First-principles data

MnRuP4 in P2/m, at the lattice parameters of MnRuAs4 by vdW-DF-cx → total magnetic moment per atom 0.17 μ_B/atom
MnHfF6 in P-1 by HSE06 (remark: doubtful) → total magnetic moment per atom 0.00 μ_B/atom
RuCoAl in Cmcm, under biaxial strain of +0.8% in the (001) plane by r²SCAN → total magnetic moment per atom 0.91 μ_B/atom
Co5Si in Cmmm by optB88-vdW → total magnetic moment per atom 0.87 μ_B/atom
MgVO3 in Cmcm, -1% uniaxial strain along [001] by HISS → total magnetic moment per atom 0.20 μ_B/atom
PrMnSi in P4/nmm, at the lattice parameters of PrRhSi by EV93 → total magnetic moment per atom 1.39 μ_B/atom
MnZnGa in P4/nmm by LDA → total magnetic moment per atom 0.79 μ_B/atom
YMn2GeSi in I4mm by PBEsol+U → total magnetic moment per atom 0.71 μ_B/atom
rhombohedral FeF3 in R-3c by HISS (remark: not the ground state) → total magnetic moment per atom 1.25 μ_B/atom
Cs2PuBrCl5 in Cm by r²SCAN → total magnetic moment per atom 0.44 μ_B/atom
VZr2 in P6/mmm by r²SCAN+SOC → total magnetic moment per atom 0.44 μ_B/atom
Mn3Pt in Pm-3m by HSE06 → total magnetic moment per atom 2.94 μ_B/atom
BaSrLaRuO6 in R3 by HSE06 (remark: not the ground state) → total magnetic moment per atom 0.30 μ_B/atom
MoTeS4 in P2/m, +3% biaxial (100) strain at constant perpendicular cell length by PBEsol+SOC → total magnetic moment per atom 0.32 μ_B/atom
Ag2NiO2 in R-3m by HSE06 (remark: doubtful: it relaxed to a cell whose proportions differ from the given one's by over 8%) → total magnetic moment per atom 0.26 μ_B/atom
AgCuF6 in R-3, +2.4% biaxial strain in the (11-20) plane by HISS → total magnetic moment per atom 0.00 μ_B/atom